Q: What does LDA (VWN) give for MnCoAl (space group I4mm)?
A: The density of states within about 0.2 eV of the Fermi energy is 1.130 states/eV per atom, the average vF is 1.952 10⁵ m/s, the spin polarisation near the Fermi level is 36.93 % and the max. atomic spin moment ms is 1.712 μ_B.

Q: What does HISS give for monoclinic Mn2CoS2O4 (space group #8) (-0.8% axial strain in the [010] direction)?
A: The computed band-gap energy is 0.00 eV.

Task: estimate the GGA-PBEsol result for NaNCO (space group R3m) (at 8 GPa).
Answer: lowest q = 0 optical phonon frequency ν_opt (minus sign if imaginary) 166.4 cm-1, one-third of the trace of the high-frequency dielectric tensor 2.387, polarization-averaged long-wavelength refractive index 1.545 and birefringence (ne − no) 0.272
As measured, NaNCO (F5_1 type, R3m) at ambient pressure has a refractive index of 1.389 (at 589 nm, in the basal plane).

Task: estimate the r²SCAN result for rhombohedral Tl3WO3F3 (space group #146) (at 4 gigapascals).
Answer: electron band mass 0.73 m0

Task: estimate the HSE06+D3(BJ) result for monoclinic ordered Hf0.5Zr0.5S1.25Se0.75 (space group #6) (under +4.5% shear between [100] and [010]).
Answer: computed band-gap energy 1.09 eV

Q: What does r²SCAN give for orthorhombic Ru2Ni3Al3Si2 (space group #38)?
A: The density of states within about 0.2 eV of the Fermi energy is 0.282 states/eV per atom.

Q: What does r²SCAN give for hexagonal RbYbSe2 (space group #194)?
A: The elastic modulus C33 is 75.97 GPa, the elastic modulus C44 is 24.77 GPa, the VRH Poisson's ratio is 0.242, the aggregate compressional wave velocity VP is 3.602 km s⁻¹, the polycrystalline transverse sound velocity is 2.103 km s⁻¹ and the Debye temperature derived from elastic moduli is 224.6 K.

Q: What does PET-OMat-S+D3(BJ) (machine-learned potential) give for monoclinic CdSiO3 (space group #14) (-2% axial strain in the [010] direction)?
A: The energy relative to the unstrained structure is 2.647 meV per atom and the stress along the uniaxial loading direction (positive for tension) is -3.257 GPa.